First-principles data

| crystal | system | theory | remark | quadrupole coupling C_Q of ¹¹⁵In [MHz] |
|---|---|---|---|---|
| a-InGaZnO (In:Ga:Zn = 3:1:1) | In atom (bonded to 6 O at 2.04 to 2.33 Å), pristine, quenched model 5 | LAK on r²SCAN geometries | such values missed their lab check, which had only other elements; a learned potential made the glass | 187 |